Calculated properties

- Cu(cyclo[CH2CH2CHCHCH2CHCHCH])(hfac) adsorbed on Al/Cu-terminated η2-CuAl(001) (axes b < c < a), hfac: hexafluoroacetylacetonate: rev-vdW-DF2 (remark: close to its periodic image, so may depend on the cell's size) net Bader charge on the adsorbate -2.81 e, work function change on adsorption (one adsorbate per 1.48 nm²) 0.23 eV, highest harmonic wavenumber of the adsorbate 3094 cm-1
- CHOH* on Ir(111) at an EtCp precoverage of 1.2 nm⁻², surface cell area 1.61 nm²: rev-vdW-DF2 net Bader charge on the adsorbate 0.06 e, work function change on adsorption -0.09 eV, highest harmonic wavenumber of the adsorbate 3188 cm-1
- COH adspecies on the Al termination of NiAl(100): rev-vdW-DF2 (remark: some starts fell apart, so it may be short-lived) net Bader charge on the adsorbate -2.02 e, work function change on adsorption (one adsorbate per 1.0 nm²) -0.01 eV, highest harmonic wavenumber of the adsorbate 3612 cm-1
- adsorbed cyclo[C(CH)CCHCHCH] on Si-terminated ZrSi₂(021) (lattice setting c < a < b): rev-vdW-DF2 net Bader charge on the adsorbate -1.93 e, work function change on adsorption (one adsorbate per 0.92 nm²) -0.49 eV, highest harmonic wavenumber of the adsorbate 3130 cm-1